Computed values

According to r2SCAN+rVV10, polar orthorhombic (Pca21) HfO2 with Y on 12.5% of the cation sites and compensating vacancies on 3.12% of the O sites (+2% biaxially strained (111) film, disorder represented by a single Hf28Y4O62 SQS, concerted polarization flip via Pbcm as the oxygens pass between cations from one side of their plane to the other) has an average relative displacement of anions and cations on polarization reversal of 0.802 Å and an effective charge of an anion over its travel of -2.02 e.
At the r2SCAN+rVV10 level, Y/V co-substituted Pca2₁ HfO2 (Y on 9.38% of cation sites, V on 9.38% of cation sites) (zero stress, one Hf26Y3V3O64 SQS supercell, coherent switching path through the t-phase) shows an average relative displacement of anions and cations on polarization reversal of 0.437 Å and an effective charge of an anion over its travel of -1.94 e.
According to r2SCAN+rVV10, polar orthorhombic (Pca21) Hf0.25Zr0.75O2 with Ba on 6.25% of the cation sites and compensating vacancies on 3.12% of the O sites (fully relaxed, one Zr23Hf7Ba2O62 SQS, uniform shift-across (SA) switching path through Pbcm, O passing through the cation planes) has an average relative displacement of anions and cations on polarization reversal of 0.647 Å and an effective charge of an anion over its travel of -2.04 e.
According to r2SCAN+rVV10, wurtzite-type AlN containing Zr at 6.25% of cation sites and charge-balancing cation vacancies at 2.08% of cation sites ((0001) film, 0% biaxial strain, Al44Zr3N48 SQS cell, homogeneous polarization switching via the h-BN-like structure) has an average relative displacement of anions and cations on polarization reversal of 1.118 Å and an effective charge of an anion over its travel of -2.99 e.
At the r2SCAN+rVV10 level, Y/Cl co-substituted polar orthorhombic ZrO2, Y at 3.12% of the cation sublattice and Cl at 1.56% of the anion sublattice (no applied stress, Zr31YO63Cl quasirandom supercell (one configuration), homogeneous reversal via polar-spacer layer interchange) shows an average relative displacement of anions and cations on polarization reversal of 0.550 Å and an effective charge of an anion over its travel of -1.93 e.